Calculated properties

PBE+D3(BJ) gives LiGaCl4 (C2/m) a theoretical density of 2.877 g cm⁻³, an average nearest-neighbor distance of 2.390 Å, a cell parameter a of 11.81 Å, a lattice parameter b of 3.547 Å, a c-axis lattice parameter of 6.136 Å and a conventional unit cell angle β of 101.3 °.